{"compound": "geversite (PtSb2)", "system": "(001) plane strained biaxially by -2.25%", "method": "HSE06", "density of states within about 0.4 eV of the Fermi energy [states/eV per atom]": 0.075, "strain energy [meV per atom]": 21.94, "mean in-plane normal stress in the tension-positive convention [GPa]": -7.219}